Computed values

Within DFT-HSE06, a neutral Sn vacancy defect (VSn) in trigonal LuPdSn [P31m] (27-atom cell) is found to have a mean density of states in a window of roughly ±0.4 eV centred on E_F of 0.336 states/eV per atom.

Within DFT-HSE06, orthorhombic La2CoPtGe4 [Amm2] is found to have a mean density of states in a window of roughly ±0.2 eV centred on E_F of 0.367 states/eV per atom.

The neutral Pt self-interstitial (Pt(i)) in trigonal TiPtS4 [P-3m1] (24-atom cell) was studied in rev-vdW-DF2, where its mean density of states in a window of roughly ±0.4 eV centred on E_F equals 0.365 states/eV per atom.

Within DFT-PBEsol, orthorhombic Ag5RhCo6Al4 [Fmm2] is found to have a magnetic moment of 0.47 μ_B/atom.

Within DFT-r2SCAN, a neutral Rh antisite on the Mn site (RhMn) in tetragonal MgMn2Rh3 [P4/mmm] (24-atom cell) is found to have a mean density of states in a window of roughly ±0.4 eV centred on E_F of 0.844 states/eV per atom, a spin polarization near the Fermi level of 43.14 % and a largest single-site spin moment (m_max) of 3.860 μB.

Within rev-vdW-DF2, a two-dimensional structure of monoclinic ordered Hf0.5Ti0.5SSe [P2/m] (1 layer) is found to have a mean density of states in a window of roughly ±0.2 eV centred on E_F of 0.142 states/eV per atom.

Within DFT (LDA), the (010) face of monoclinic ZnAl3 [C2/m] (7.0 Å film) is found to have a mean density of states in a window of roughly ±0.2 eV centred on E_F of 0.407 states/eV per atom.

The (100) face of orthorhombic MnFe3Co2 [Cmmm] (7.9 Å film) was studied in PBEsol+DMFT, where its calculated band-gap energy equals 0.00 eV.

The (001) face of orthorhombic YCoGe2 [Cmcm] (8.2 Å film) was studied in DFT-HSE06, where its mean density of states in a window of roughly ±0.2 eV centred on E_F equals 0.394 states/eV per atom.

D0c Pt3Al was studied in DFT-HSE06, where its mean density of states in a window of roughly ±0.4 eV centred on E_F equals 0.373 states/eV per atom.

The (100) face of tetragonal ScPd7Ga2 [I4/mmm] (8.0 Å film) was studied in DFT-HSE06, where its calculated band-gap energy equals 0.00 eV.

Within DFT-PBEsol, tetragonal ScRu2P2 [I4/mmm] is found to have a formation energy per atom of -1.03 eV atom⁻¹.

Within DFT-HSE06, the (110) surface of Ag4CuZn5 [P4/mmm] (8.3 Å film) is found to have a calculated band-gap energy of 0.00 eV.

Within DFT-HSE06, monoclinic Ba3NiRu2Ir3Sb4As2 [C2] (remark: doubtful: it includes the strain energy of another functional's geometry) is found to have an excess enthalpy over a mechanical mixture of F222 Ba3NiRu2Ir3As6 and F222 Ba3NiRu2Ir3Sb6 of 10.18 meV per atom.

tetragonal CrAu4 [I4/m] was studied in DFT (LDA), where its magnetic moment equals 0.73 μ_B/atom.

Within DFT-HSE06, the (101) surface of LiLuF4 [I41/a] (9.2 Å film) is found to have an EA of 1.32 eV.

Within DFT-r2SCAN, the (10-10) face of trigonal caesium hexafluoroplatinate(IV) [P-3m1] (10.7 Å film) is found to have an E_vac − E_VBM of 5.75 eV.

A neutral Li vacancy defect (VLi) in tetragonal FrLiHgS2 [I-4m2] (25-atom cell, from the pure elements) was studied in DFT-r2SCAN, where its energy of formation equals 3.22 eV.

Within DFT-HSE06, the (11-20) face of hexagonal Ru2Co [P-6m2] (7.9 Å film) is found to have a work function φ of 4.19 eV.

Within rev-vdW-DF2, trigonal PtTiNb2S8 [P3m1] is found to have a mean density of states in a window of roughly ±0.4 eV centred on E_F of 0.376 states/eV per atom.

Within PET-OMat-S (machine-learned potential), Ge-site Al (AlGe) (next to 3 Ir) in hexagonal Mg4IrRhGe2 [P-6m2] (1 in 8) is found to have a substitutional energy of -0.31 eV.

Sr substituting for Ca (site 2 of 3) in Ca5AuZn4 [P4/mmm] (20% Sr) was studied in DFT-HSE06, where its mean density of states in a window of roughly ±0.4 eV centred on E_F equals 0.592 states/eV per atom.

The (001) face of monoclinic Cu6Zn5Ge [P2/m] (12.7 Å film) was studied in DFT (LDA), where its work function φ equals 4.97 eV.

A neutral Yb vacancy defect (VYb) in rhombohedral ytterbium orthoborate [R-3c] (40-atom cell) was studied in r²SCAN+SOC (remark: 4f levels left out; 4f moments left out), where its total spin magnetic moment of the cell equals 2.995 μB, its largest single-site spin moment (m_max) equals 0.313 μB and its maximum absolute m_orb over all atomic sites equals 0.000 μB.

Within r²SCAN+D3(BJ)-ATM, Ca-site Bi (BiCa) in burnt lime (1 in 16) is found to have a total spin magnetic moment of the cell of 1 μB and a largest single-site spin moment (m_max) of 0.225 μB.

Within r²SCAN+D4, the (100) face of orthorhombic LuB2C [Pbam] (13.3 Å film) is found to have a surface energy γ of 2.97 J/m^2.

tetragonal MgZr3Ti2 [P4/mmm] was studied in SevenNet-l3i5 (machine-learned potential), where its mean atomic volume equals 21.4 Å3/atom.

hexagonal ZrRh3Ge2 [P6_3/mmc] was studied in DFT-HSE06, where its calculated band-gap energy equals 0.00 eV.

Within r²SCAN-L, hexagonal HfNb6AlC4 [P-6m2] is found to have a mean density of states in a window of roughly ±0.4 eV centred on E_F of 0.469 states/eV per atom.

The (010) face of monoclinic ordered Mg0.5Zn0.5Se0.75Te0.25 [Cm] (6.3 Å film) was studied in r²SCAN+D3(BJ), where its E_vac − E_VBM equals 5.92 eV.

Within PET-OMat-S (machine-learned potential), W-site Nb (NbW) in D019 WCo3 [P6_3/mmc] (1 in 6) is found to have a substitutional energy of -0.35 eV.

N substituting for O in Cs3IrO4 [I4/mmm] (1 in 16) was studied in DFT-PBEsol (remark: doubtful), where its substitutional energy equals 3.01 eV.